Simulation summary

Task: estimate the PET-OMAD-S (machine-learned potential) result for BaMgAg2V2O8 (P-3, trigonal) ([1-100] axis strained uniaxially by +1.5%).
Answer: E_strained − E_unstrained 0.833 meV per atom and tension-positive uniaxial stress 1.335 GPa

Task: estimate the PBEsol+U result for LaRhSi (P4/nmm, tetragonal) (at the lattice parameters of CaRhSi).
Answer: average DOS within approximately ±0.2 eV of the Fermi level 0.737 states/eV per atom

Q: What does GGA-PBEsol give for PtPdNi2Si2 (P3m1)?
A: The formation energy from the elements is -0.53 eV atom⁻¹.

Task: estimate the HSE result for MnZnSe2 (R-3m, rhombohedral) (remark: not the ground state).
Answer: largest local magnetic moment (spin contribution) 4.629 Bohr magnetons

Q: What does HSE give for Au2Zn (C2/m, monoclinic)?
A: The average DOS within approximately ±0.4 eV of the Fermi level is 0.232 states/eV per atom.

Q: What does GGA-PBEsol give for KF3 (R-3m, rhombohedral) (remark: doubtful)?
A: The directionally averaged hole effective mass (harmonic mean) is 5.682 m₀.

Task: estimate the r²SCAN result for B3P2Sb (P3m1) (-0.5% biaxial strain in the (0001) plane) (remark: without LO-TO splitting).
Answer: ω_max(Γ) 805 cm⁻¹

Q: What does PET-OMAD-S (machine-learned potential) give for ordered AlP0.25As0.75 (R3m, rhombohedral) (under 6 GPa)?
A: The mean κ_lat (T = 300 K) is 34.79 W/m·K, the lattice thermal conductivity perpendicular to the c axis at 300 K is 38.71 W/m·K and the isotropic average of the lattice thermal conductivity tensor at 300 K in the absence of isotopic disorder is 34.79 W/m·K.